Calculated properties

Task: estimate the GGA-PBEsol result for gold at the nickel position in rhombohedral Ni3C (1 out of 24).
Answer: substitution energy E_sub 1.6 eV

Q: What does GGA-PBEsol give for the (101) surface of tetragonal WSi2 (I4/mmm) (8.9 Å film)?
A: The average nearest-neighbor distance is 2.551 angstrom, the distance between the top and bottom atomic planes of the slab is 7.708 angstrom and the closest atom–atom distance is 2.532 angstrom.

Task: estimate the PET-MAD-S 1.6 (machine-learned potential) result for an ordered Ga0.5Al0.5N(11-20) slab (No. 156) (thickness t = 9.5 Å).
Answer: surface energy γ 2.2 J m-2

Q: What does GGA-PBE give for a neutral Ni vacancy in CaNi2Si2 (I4/mmm) (25-atom cell, from the pure elements)?
A: The E_f is 1.7 eV.

Q: What does GGA-PBEsol give for a NiSn(001) slab (No. 62) (thickness t = 8.7 Å)?
A: The density of states within about 0.2 eV of the Fermi energy is 0.597 states/eV per atom.

Task: estimate the GGA-PBEsol result for an In2GaAlAs3P(010) slab (No. 8) (thickness t = 10.3 Å).
Answer: EA 4.3 eV

Q: What does GGA-PBE give for a neutral W-on-Ti antisite in TiW2B6 (R-3m) (36-atom cell) (remark: doubtful: the cell isn't fully relaxed)?
A: The density of states within about 0.4 eV of the Fermi energy is 0.405 states/eV per atom.

Task: estimate the rev-vdW-DF2 result for a NiAl3(010) slab (No. 12) (thickness t = 6.9 Å).
Answer: work function φ 4.4 eV